Calculated properties

Hf2SnGeO8 (Pmmm), F substituting for O (next to 1 Hf and 2 Sn), 1 in 24 by r²SCAN → cell parameter a 3.159 Å, cell length b 6.644 Å, unit-cell parameter c 6.775 Å, doped-site bond distance d_avg, averaged over the 3 nearest neighbours 2.188 Å, per-atom volume change ΔV/V0 1.337 %
KTaO3 (Pm-3m), W substituting for Ta, 1 in 8 by r²SCAN → cell parameter a 3.982 Å, doped-site bond distance d_avg, averaged over the 6 nearest neighbours 1.946 Å, per-atom volume change ΔV/V0 -0.597 %
ordered In1.5Ga0.5NAs (Cmm2) by r²SCAN → cell parameter a 7.560 Å, cell length b 7.790 Å, unit-cell parameter c 5.431 Å
Sc3Te2S2 (P-1), sulfur-site selenium, 1 in 10 by r²SCAN → cell parameter a 3.821 Å, cell length b 6.639 Å, unit-cell parameter c 6.983 Å, doped-site bond distance d_avg, averaged over the 5 nearest neighbours 2.730 Å, per-atom volume change ΔV/V0 0.666 %
Ti2Sn (P63/mmc), Bi substituting for Ti (11-fold site), 1 in 24 by r²SCAN → cell parameter a 4.768 Å, unit-cell parameter c 5.668 Å, doped-site bond distance d_avg, averaged over the 11 nearest neighbours 3.012 Å, per-atom volume change ΔV/V0 2.487 %
ZnInAsSe (R3m), zinc-site gallium, 1 in 7 by r²SCAN → cell parameter a 4.219 Å, unit-cell parameter c 20.37 Å, doped-site bond distance d_avg, averaged over the 4 nearest neighbours 2.619 Å, per-atom volume change ΔV/V0 1.308 %
LaAuGaAl2, (100)-oriented film, about 9 Å thick ({100} on the underlying tetragonal axes) by GGA-PBEsol → cell parameter a 4.364 Å, cell length b 10.75 Å, mean NN distance 2.691 Å, vertical distance between the top and bottom atoms 6.829 Å
TaMo2N3 (P-31m) by r²SCAN → cell parameter a 4.977 Å, unit-cell parameter c 5.727 Å
ordered Ge2.75Si0.25C (Pm) by r²SCAN → cell parameter a 8.476 Å, cell length b 3.574 Å, unit-cell parameter c 8.747 Å
rhombohedral bismuth ferrite, bismuth-site strontium, 1 in 8 by r²SCAN → cell parameter a 5.557 Å, unit-cell parameter c 13.80 Å, doped-site bond distance d_avg, averaged over the 6 nearest neighbours 2.577 Å, per-atom volume change ΔV/V0 -1.188 %
scheelite-type SrMoO4 (I41/a), Ce substituting for Mo, 1 in 4 by GGA-PBEsol → cell parameter a 5.485 Å, unit-cell parameter c 11.74 Å, doped-site bond distance d_avg, averaged over the 4 nearest neighbours 2.042 Å, per-atom volume change ΔV/V0 2.458 %
scandium niobate (ScNbO4) (Pnc2), niobium-site antimony, 1 in 8 by r²SCAN → cell parameter a 5.116 Å, cell length b 4.809 Å, unit-cell parameter c 5.689 Å, doped-site bond distance d_avg, averaged over the 4 nearest neighbours 1.951 Å, per-atom volume change ΔV/V0 -0.142 %